HSE06 run on Zn₂MgTe₃ (C222₁, #20), (110) surface, film 17.7 angstroms in thickness finished: ionization potential (IP) = 6.15 eV
r²SCAN+D3(BJ)+SOC run on ZnMgSe₂ (Pmc2₁, #26), (010) surface, film 7.1 angstroms in thickness finished: ionization potential (IP) = 6.15 eV
BEEF-vdW run on IrLaO₄ (P2₁/c, #14), (001) surface, film 3.7 angstroms in thickness finished: ionization potential (IP) = 4.95 eV
PBEsol run on CuSrS₂ (Cmcm, #63), (001) surface, film 4.5 angstroms in thickness finished: ionization potential (IP) = 4.96 eV
r2SCAN run on Al₂GaBP₄ (P3m1, #156), (112̄0) surface, film 9.2 angstroms in thickness finished: ionization potential (IP) = 5.31 eV
r²SCAN+rVV10 run on Te₂As₂S (R3̄m, #166), sheet, N = 2 layers finished: ionization potential (IP) = 4.92 eV
WC run on BiLi₉Sb₂ (Immm, #71), (001) surface, film 13.9 angstroms in thickness finished: ionization potential (IP) = 3.61 eV
PBEsol run on CdF₂ (P4₂/mnm, #136), (110) surface, film 18.1 angstroms in thickness finished: ionization potential (IP) = 7.97 eV [experiment: CdF2 (Fm-3m): ionisation energy 11.7 eV (photoemission threshold, UPS)]